{"formula": "AuGa", "sg": "#11", "xc": "PBEsol", "Ga-site bond length averaged over the 6 nearest neighbours [Å]": 2.681}
{"formula": "TlMgGaI2Br4", "sg": "#5", "xc": "r2SCAN", "Ga-site bond length averaged over the 6 nearest neighbours [Å]": 2.640}
{"formula": "Sc3In2GaN6", "sg": "#10", "xc": "r2SCAN", "Ga-site bond length averaged over the 6 nearest neighbours [Å]": 2.188}
{"formula": "YInSc2Ga2N6", "sg": "#8", "xc": "r2SCAN", "Ga-site bond length averaged over the 6 nearest neighbours [Å]": 2.355}
{"formula": "Sc2GaN3", "sg": "#11", "xc": "r2SCAN", "Ga-site bond length averaged over the 6 nearest neighbours [Å]": 2.181}
{"formula": "GaSiTe3", "sg": "#12", "xc": "r²SCAN+rVV10", "Ga-site bond length averaged over the 6 nearest neighbours [Å]": 2.861}